Calculated properties

* GaAl<sub>2</sub>N<sub>3</sub> [P3m1, #156], point defect S<sub>N</sub> (site 5 of 6), 1-in-24 replacement: DFT-PBE (remark: doubtful: the moment doesn't fit the electron count, so bands are partly filled on this k-mesh) total spin moment per cell 0.875 μ_B, largest atomic spin magnetic moment 0.041 μ_B
* AuAg [R-3m, #166], point defect Au<sub>Ag</sub> (q = 0), 32-atom host supercell: DFT-PBE density of states within about 0.4 eV of the Fermi energy 0.282 states/eV per atom
* AgIn (11-20) [P3m1, #156], slab thickness = 4.7 Å: rSCAN work function φ 4.25 eV
* Ta3V3B4 [P2/m], neutral Ta vacancy (12-fold site), 30-atom cell, from the pure elements: r2SCAN+SOC (remark: doubtful: it includes the strain energy of another functional's geometry) formation energy E<sub>f</sub> 3.60 eV
* CdCl2-type cadmium bromide, two-dimensional (2D) nanosheet, 1-layer: PBE+D3 energy of cleavage 0.19 J/m^2
* LiLu<sub>2</sub>Pt [Fm-3m, #225]: PET-OMAD-S (machine-learned potential) cell volume per atom 19.7 Å³/atom
* Bi<sub>2</sub>Te<sub>3</sub> (bismuth telluride) [R-3m, #166], point defect V<sub>Bi</sub> (q = 0), 35-atom host supercell: PBE+D3(BJ) average outward relaxation of the first-neighbor shell around the defect -0.019 angstrom, displacement d<sub>max</sub> of the most displaced host atom 0.142 angstrom
* Al<sub>3</sub>B<sub>2</sub>P<sub>5</sub> (100) [Imm2, #44], slab thickness = 5.4 Å: DFT-PBE electron affinity (EA) 5.20 eV